DFT results

When tetragonal MnSi2 [P4/mmm, No. 123] is calculated with PBEsol+DMFT, the maximum long-time d-shell magnetic moment in the paramagnetic phase is 0.226 μ_B, the largest unscreened (instantaneous) d-shell local moment is 1.804 μ_B and the quasi-particle mass in units of the bare band mass is 1.243.